the gas-phase silylation Ru(CH3)Cp(CO)2 + SiH4 → Ru(SiH3)Cp(CO)2 + CH4 was studied in ωB97M-V//ωB97X-D3(BJ) (remark: not checked against measurements; part of the path wasn't followed, so the barrier may be higher), where its Δ‡H at 298 K (singlet PES, referenced to separated reactants) equals 154.4 kJ/mol.
Within r²SCAN+rVV10, In-Nb co-doped m-Hf0.5Zr0.5O2 (P21/c), 12.5 cat% In and 12.5 cat% Nb (fully relaxed Hf12Zr12In4Nb4O64 supercell, one special quasi-random structure) is found to have an In effective coordination number of 6.5, a mean interatomic distance from In to its bonded neighbors of 2.184 angstrom, a Hf effective coordination number of 6.7, a mean interatomic distance from Hf to its bonded neighbors of 2.128 angstrom, a Zr effective coordination number of 6.7 and a mean interatomic distance from Zr to its bonded neighbors of 2.136 angstrom.
Within HSE06 on r²SCAN geometries, bulk GaAs (F-43m) in which 3.7% of the arsenic sites are occupied by sulfur (impurity density 8.1×10²⁰ cm⁻³) (periodic charge-neutral doping, pristine r2SCAN lattice constants, SOC not included) (remark: not checked against measurements) is found to have an EF − EC (rigid-band approximation, undoped host at the same electron concentration) of 0.765 eV and a rigid-band density of states at the Fermi level of the undoped host at the same electron concentration of 5.6e+21 per eV per cm³.
Within r²SCAN + transition-state theory with a kT/h prefactor, a Si dangling bond (backed by two Si and one Ge, a centre of the Pb family) near the interface of SiO2 on biaxially strained Si0.75Ge0.25(001) (in-plane lattice constant of Si) (0.9 Å into the Si0.75Ge0.25 from interface 1, total charge -1, reaction: Si-H → H in one of that atom's back bonds) (remark: one path at one site in one model; a carrier stays in the bands, so the reacting atoms have another charge; the same calculation in HSE06 missed its lab check) is found to have a log₁₀ of the forward reaction rate (s⁻¹) including zero-point energy at 125 °C of -8.9 and a log₁₀ of the forward reaction rate (s⁻¹) including zero-point energy at 400 °C of 0.3.
Within rev-vdW-DF2, the surface reaction MoO2F_ads → MoO2_ads + F_ads on Mo(110) with 16.9 × 10¹⁴ cm⁻² of preadsorbed Si (1.12 nm² of surface per periodic cell) (remark: this method puts whole depositions too far uphill; the surface itself rearranges; the layer rearranges into a higher form than its reference, and a lower one may exist; an adsorbed state may be short-lived) is found to have a surface reaction energy ΔE, each adsorbate in its own cell of -0.55 eV.
An O atom (bonded to 2 Hf at 1.98 to 2.00 Å with an angle of 103°; 0.0 Å from the defect's centre; 1.6 Å into the amorphous HfO2 from the interface) at an O dangling bond (backed by two Hf) (charge -1; 1.6 Å into the amorphous HfO2 from the interface) in a stack of 1L WSe2 covered by amorphous HfO2 was studied in HSE06 ΔSCF on HSE06+D3(BJ) geometries (remark: atoms' shifts narrowly missed their lab check; one small model of the interface), where its ΔBE(O 1s) vs. the interior mean of defect-free amorphous HfO2 equals -1.33 eV.
Within r²SCAN on r²SCAN+rVV10 geometries, the adsorbed product of the step Si-H* + MoO2Cl2 → Si-MoO2Cl* + HCl on Si-face 4H-SiC(0001) with 1 ML of H in on-top sites (adsorbate coverage of 1.02 per nm²) (remark: the product may have lower forms) is found to have an E_vac(with adsorbate) − E_vac(without adsorbate) of 0.38 eV.
Within r²SCAN with semicore states, an O atom (bonded to 1 In and 3 Ga at 1.87 to 2.56 Å) in amorphous In-Ga-Zn oxide (In:Ga:Zn = 1:4:1) (defect-free, quenched sample 1) (remark: such values missed their lab check; a learned potential made the glass) is found to have a nuclear quadrupole coupling constant C_Q of ¹⁷O of -2.14 MHz.
the gas-phase reaction SbEt3 → SbHEt2 + C2H4 was studied in PBE0-D3(BJ) (remark: not checked against measurements), where its molar enthalpy of reaction, Δ_rH_m, at 298 K equals 120.9 kJ/mol and its ΔS_rxn at 298 K and 1 bar equals 163 J/(mol K).
the gas-phase reaction BiI3 → BiI2 + I was studied in r²SCAN-D4//PBE0-D3(BJ) (remark: not checked against measurements), where its ΔH_diss(298 K) of the bond equals 183.4 kJ/mol.
Within transition-state theory on HSE06-D3(BJ)//r²SCAN+rVV10 with a CCSD(T) cluster correction, the etch step (*O)3Si(CH3) + HF(g) + NH3(g) → (*O)2SiF(CH3) + *OH + NH3(g) (HF breaking the Si-O back bond, with NH3 as the proton's relay) on amorphous SiO2 with 4.1 Si-CH3 per nm² (at the Si that starts bonded to O at 1.62, O at 1.64, O at 1.67 and C at 1.85 Å, whose 1.62 Å bond breaks, 1.45 nm² cell) (remark: r2SCAN+rVV10 missed its lab check on barriers; may include the release of crowding strain; one patch of a glass that a learned potential made; one site of one small amorphous model; the products lie above the transition state) is found to have a base-10 logarithm of the first-order rate constant in s⁻¹ for reaction of the adsorbed reactant at 25 °C of -0.1, a base-10 logarithm of the first-order rate constant in s⁻¹ for reaction of the adsorbed reactant at 250 °C of 4.9 and a base-10 logarithm of the first-order rate constant in s⁻¹ for reaction of the adsorbed reactant at 600 °C of 7.5.
Within DFT (r2SCAN), an O atom (bonded to 2 Ga and 1 Zn; 3.07 Å from the defect) at interstitial H (charge +1; as a hydroxyl; nearest metals Ga at 2.4 Å, Zn at 2.5 Å, Zn at 2.6 Å, In at 2.9 Å and Zn at 2.9 Å) in a-InGaZnO4 (cooling rate 270 K/ps) (remark: not checked against measurements; a learned potential made the glass; includes a lasting rearrangement of the glass; without the cell's charged background, about 0.2 eV higher per unit of positive charge; with the core hole its sign may differ) is found to have an initial-state O 1s core-level binding energy shift relative to the O average in the defect-free film of 0.64 eV and an initial-state O 1s core-level binding energy shift relative to the same atom in the defect-free structure of 0.20 eV.
Within PBEsol on rescaled r²SCAN geometries, an unsupported Ø 0.75 nm nanowire with [111] axial orientation, made of Nb [No. 229] (7-atom repeat unit, axial transport at 300 K) (remark: not checked against measurements) is found to have a ballistic conductance at E − EF = -0.2 eV of 8.43 G₀, a ballistic conductance at E − EF = -0.1 eV of 8.90 G₀, a ballistic conductance at E − EF = +0.1 eV of 9.08 G₀ and a ballistic conductance at E − EF = +0.2 eV of 9.65 G₀.
The reaction AlH* + F* + SiH4(g) → AlH2* + SiH3F(g) at a top Al atom (originally bonded to 5 F) on 5-coordinate surface site on α-AlF3(01-12) (simulation cell with a 1.92 nm² cross-section parallel to the surface) was studied in HSE06-D3(BJ)//r²SCAN+rVV10 (remark: not checked against measurements; a state may be metastable), where its ligand-uptake reaction energy equals 1.06 eV.
the gas-phase reaction HCl + cyclo[OSiH2OSiH2OSiH2OSiH2] → HOSiH2OSiH2OSiH2OSiH2Cl (second reactant: a molecular model of a siloxane ring of four Si; surface modeled: silica) was studied in PW6B95-D3(BJ)//ωB97X-D3(BJ) (remark: not checked against measurements; part of the path wasn't followed, so the barrier may be higher), where its Δ‡H at 298 K (singlet PES, referenced to separated reactants) equals 76.3 kJ/mol.
Within PBE0-D3(BJ) on r²SCAN+rVV10 geometries, the reaction Si-O + HCl → Si-Cl + H-O of one molecule with one Si-O bond in organosilicate glass (SiCOH) with one methyl group to each Si (modelled as Si22C22O33H66) (at one 1.64 Å bond picked for a low transition state, with the attacked Si bonded to O at 1.61, O at 1.64, O at 1.64 and C at 1.84 Å, and the leaving O to 2 Si at an angle of 127° to the bond) (remark: barely checked against measurements; the glass is a bond-switching model; probably about 0.2 eV too low, to judge by coupled cluster on molecules) is found to have a transition-state energy relative to the gas-phase molecule and pristine glass of 0.94 eV and an activation barrier ΔE‡ referenced to the molecule's most stable precursor state at the bond of 1.42 eV.